At the transition-state theory on r2SCAN+rVV10 level, the reaction O-Mn(EtCp)* + H2S → O-Mn(SH)* + EtCpH (co-reactant's ligand exchange; following O-H* + Mn(EtCp)2 → O-Mn(EtCp)* + EtCpH; the grafted Mn is bonded to one O and one OH of the surface) on low-cristobalite SiO2(101) with 4.9 single silanol groups per square nanometre (1.63 nm² cell) (remark: this method missed its lab check on barriers; the products lie above the transition state) shows a log10 of the rate of crossing the barrier in s⁻¹ (from the gas at 1 Torr, per free site, 100 °C) of 3.3, a log10 of the rate of crossing the barrier in s⁻¹ (from the gas at 1 Torr, per free site, 200 °C) of 3.1, a log10 of the rate of crossing the barrier in s⁻¹ (from the gas at 1 Torr, per free site, 300 °C) of 2.9, a log10 of the rate of crossing the barrier in s⁻¹ (from the gas at 1 Torr, per free site, 400 °C) of 2.9, a log10 of the rate constant of crossing the barrier in s⁻¹ (from the adsorbed state, 100 °C) of 7.3 and a log10 of the rate constant of crossing the barrier in s⁻¹ (from the adsorbed state, 200 °C) of 8.2. At the transition-state theory on RPBE//r2SCAN+rVV10 level, the etch step Br2(g) → Br (on a further Ge) + Br (on the site's neighbour Ge and the site's own Ge), with the surface's Ge-Ge (the named bond) parted (the first reaction of Br2 near the Ge-Ge back bond of (*Ge)2(*GeBr)GeBr) on Br-Ge(100) surface (2×1, 1 Br on each dimer atom) (1.28 nm² cell) (remark: r2SCAN+rVV10 missed its lab check on barriers; a higher saddle may lie on the way; another bond may react more easily) shows a log10 of the rate of crossing the barrier in s⁻¹ (from the gas at 1 Torr, per free site, 25 °C) of -35.9, a log10 of the rate of crossing the barrier in s⁻¹ (from the gas at 1 Torr, per free site, 250 °C) of -19.6 and a log10 of the rate of crossing the barrier in s⁻¹ (from the gas at 1 Torr, per free site, 600 °C) of -10.8.